First-principles data

Compound; Symmetry; Case; Method; Remark; Result
MoO₂; -; sheet; HSE06 hybrid DFT; -; theoretical direct band gap 2.676 eV
cubic SnTiO₃; -; -; PBE+U; -; "Poisson's ratio (Voigt–Reuss–Hill average) 0.283; longitudinal sound velocity vl (polycrystalline) 7.094 km s⁻¹; vt (polycrystal) 3.901 km s⁻¹; Debye temperature (elastic) 558.2 K"
L12 Pt3Ge; Pm-3m; -; SCAN; -; "mean density of states in a window of roughly ±0.2 eV centred on EF 0.370 states/eV per atom; average band velocity magnitude at EF 3.497 10⁵ m/s"
ordered Bi₂Se₀.₅Te₂.₅; -; sheet, +2% uniaxial strain along a shortest lattice vector, other dimensions held; DFT (PBE); -; "average nearest-neighbor distance 3.058 angstrom; thickness t measured between outermost atomic centres 7.559 angstrom; shortest Se–neighbor distance in the first coordination shell 2.868 angstrom; longest Se bond length in the first coordination shell 2.932 angstrom"
ordered NiGe₀.₄Si₀.₆; No. 123; -; SevenNet-0 (machine-learned potential); doubtful: it relaxed to a cell whose proportions differ from the given one's by over 8%; lowest zone-center optical phonon frequency (negative if imaginary) 28.90 cm⁻¹
HgCdZn2O4; P3m1; -; DFT (PBEsol); doubtful: it includes the strain energy of another functional's geometry; formation energy per atom -1.0 eV atom⁻¹
Magnéli phase V₅O₉; No. 2; +2.4% biaxial strain in the (001) plane, other dimensions held; DFT (PBEsol); -; "average nearest-neighbor distance 1.889 angstrom; shortest V–neighbor distance in the first coordination shell 1.815 angstrom; longest V bond length in the first coordination shell 2.142 angstrom"
HfMnGa₂; No. 65; -; DFT (PBEsol); -; magnetic moment 0.6 μB per atom
Pt₄Bi₇Sb; No. 146; +1.6% biaxial strain in the (0001) plane; DFT (PBEsol); -; lattice strain Δd/d0 of the (0001) planes -1.953 %
Na₂TaNbO₆; No. 148; -; HSE06@PBE; -; theoretical direct band gap 4.110 eV
ordered Ge₀.₅Si₀.₅O₂; No. 65; on the lattice of SnSiO4; DFT (PBEsol); without LO-TO splitting; ω_max(Γ) 710 cm⁻¹
Mg₄Zn₃O₇; No. 12; C2/m order with 52% unlike pairs; HSE06@PBE; -; theoretical energy band gap 4.2 eV